First-principles data

a-In–Ga–Zn–O with cation ratio In:Ga:Zn = 2:1:3, O atom (neighbours Ga at 1.83 Å (which has 4 O), Zn at 1.91 Å (4 O), In at 2.08 Å (5 O)), defect-free quenched configuration #3 by r2SCAN ΔSCF (remark: not checked against measurements; a learned potential made the glass) → core-level O 1s binding-energy shift (relative to its element's mean in the defect-free film) 0.00 eV
niobium nitride (NbN) [P-6m2], Li-on-Nb substitution, chemical-potential range limited by precipitation of the pure elements or by vacancies forming spontaneously, without other compounds as competing phases by RPBE on r2SCAN geometries (remark: not checked against measurements) → solution energy (Nb-rich, Li from bulk Li) 1.98 eV, solution energy (N-rich, Li from bulk Li) 0.07 eV
Si-C bond breaking by OH⁻ in the water-solvated Si(CH3)(OH)2-CH3 cluster model of a low-permittivity organosilicate, microsolvated by 3 extra waters, 1 mol/L etchant, associative route by B3LYP-D4/C-PCM (remark: this method missed its lab check; B3LYP-D4 and ωB97M-V disagree, so the saddle may be misplaced) → Gibbs energy rise at 25 °C (between the two points that set ωB97M-V's barrier) 167.0 kJ/mol
silicon (Si) [Fd-3m], Al interstitial at the perfect screw dislocation, Burgers vector 1/2⟨110⟩, line along ⟨110⟩, core structure: glide set, reconstructed with a double period, one defect per 15.4 Å of line by r²SCAN (remark: this method missed its lab check) → binding energy to the dislocation (positive if they attract, Fermi level 0.21 eV above the valence band) 1.16 eV, binding energy to the dislocation (positive if they attract, Fermi level 0.57 eV above the valence band) 1.68 eV
In-Ga-O in the amorphous phase (In:Ga at. ratio 1:5), 17 O atoms (those within 4 Å of the defect) at an O vacancy with one H 2.8 Å away (charge -1; as H on metal; the missing O was bonded to 3 Ga; the metals nearest to the vacant site are Ga at 1.5 Å, Ga at 1.7 Å, Ga at 2.2 Å, Ga at 3.2 Å and Ga at 3.3 Å) by r²SCAN (remark: not checked against measurements; a learned potential made the glass; metals trap two of the electrons, and in HSE06 such forms are almost never as stable as charge +1; without the cell's charged background, about 0.2 eV higher per unit of positive charge) → mean initial-state O 1s binding-energy shift (relative to the same atoms without the defect) 0.03 eV
In-Zn-O in the amorphous phase (In:Zn at. ratio 1:2), Zn atom (bonded to 4 O; to 5 O without the defect; 2.23 Å from the defect) at interstitial H (charge +1; as a hydroxyl; nearest metals Zn at 2.2 Å, In at 2.5 Å, In at 2.7 Å, Zn at 2.8 Å and Zn at 2.9 Å) by LAK on r2SCAN geometries (remark: such values missed their lab check; a learned potential made the glass) → quadrupole coupling C_Q of ⁶⁷Zn -24.9 MHz
amorphous HfO2 on amorphous Al2O3, O atom (bonded to 4 Hf at 2.06 to 2.51 Å; 2.6 Å from the defect's centre; 4.3 Å into the amorphous HfO2 from the interface) at an O vacancy (charge -2; spin moment 2 μB; 5.1 Å into the amorphous HfO2 from the interface) in a stack by PBEsol ΔSCF on HSE06 geometries (remark: atoms' shifts narrowly missed their lab check; one small model of the interface; the mean of any spin-split line; includes a wider rearrangement of the stack) → core-level O 1s binding-energy shift (relative to the same atom without the defect) -0.26 eV
excess Ir atom in non-crystalline WO3, mean of per-cell minimum-energy sites by r²SCAN (remark: not checked against measurements; a learned potential made the glass; charge or spin leaves the guest in some cells) → transition level above valence band (+3/+2) 1.92 eV
H2O adsorbed on the Ru(10-15) surface at an ethylbenzene precoverage of 1.8 nm⁻², 1.69 nm² cell, PhEt: ethylbenzene by rev-vdW-DF2 (remark: this method missed its lab check on clean surfaces; the clean surface's cell may differ in width) → change in adsorption energy from the clean surface (positive if weaker) 0.23 eV
ZnO(0001) (wurtzite, hydroxylated, 5.6 bridging OH/nm²), N atom (in C8H24N4Ta; bonded to 2 C and Ta; N-C 1.44 to 1.46 Å, N-Ta 2.10 Å; one of 2 alike) of the adsorbed product of the step O-H* + Ta(NMe2)5 → O-Ta(NMe2)4* + HNMe2, adsorbate coverage of 0.92 per nm² by r2SCAN+rVV10 (remark: the slab has an unscreened polarization field; the product may have lower forms) → height above the adsorbate-free surface's top heavy atom 3.1 Å
cubic yttrium oxide, Al-on-Y substitution, q = -1, point group C1, approximately C2 by PBEsol at r2SCAN's lattice → mean distance from Al to 4 O neighbours (for the defect's Al) 1.881 Å
diamond-cubic germanium, Bi on a lattice site next to C on a lattice site, spin magnetic moments of 1 and 0 μB in charge states 0 and -1, respectively by HSE06 + one-dimensional multiphonon theory (remark: from an extrapolated curve; such values missed their lab check badly, and real capture can be far faster) → direct multiphonon capture cross-section at 300 K (electron capture at charge 0) 6.8e-14 cm², direct multiphonon capture cross-section at 150 K (electron capture at charge 0) 1.2e-13 cm², direct multiphonon capture cross-section at 450 K (electron capture at charge 0) 4.7e-14 cm², direct multiphonon capture coefficient at 300 K (electron capture at charge 0) 1.7e-06 cm³/s, activation energy of the capture cross-section near 300 K (electron capture at charge 0) -0.02 eV
In-Ga-O in the amorphous phase (In:Ga at. ratio 3:1), In atom (bonded to 5 O; to 6 O without the defect; 3.36 Å from the defect) at an O vacancy holding two H (charge 0; as two H on metals; the missing O was bonded to 2 In and 2 Ga; nearest metals Ga at 1.8 Å, In at 2.3 Å, Ga at 2.5 Å, In at 2.6 Å and Ga at 3.5 Å) by LAK on r2SCAN geometries (remark: such values missed their lab check, which had only other elements; a learned potential made the glass) → quadrupole coupling C_Q of ¹¹⁵In 271 MHz
OH/H-terminated AlN(10-10) (one OH on each surface Al, one H on each surface N), band of the antisymmetric C-H stretch of CH3 bonded to Si (6 modes per cell) at the reacting site after the step O-H* + SiMe3(NMe2) → O-SiMe3* + HNMe2, simulation cell of 0.9 nm² by PBEsol (remark: the product may have lower forms) → mean length of the stretching bonds 1.104 Å
polar orthorhombic (Pca21) Hf0.5Zr0.5O2 with N on 3.12% of the anion sites and compensating vacancies on 1.56% of the O sites, (111) film at 0% biaxial strain, one quasi-random Hf16Zr16O61N2 cell, uniform polarization reversal through the tetragonal structure by LDA (remark: the same calculation in r2SCAN+rVV10 missed its lab check; real films switch at far lower fields) → intrinsic coercive field from the path's steepest slope (forward) 11.8 MV/cm, intrinsic coercive field from the path's steepest slope (backward) 8.6 MV/cm
O on N's site with added H near the interface of Al2O3 on GaN(0001), 0.9 Å inside GaN from interface 1, Al2O3/GaN on the (0001) Ga face by HSE06 (remark: one site in one model) → net spin moment (charge state +2) 0.00 μB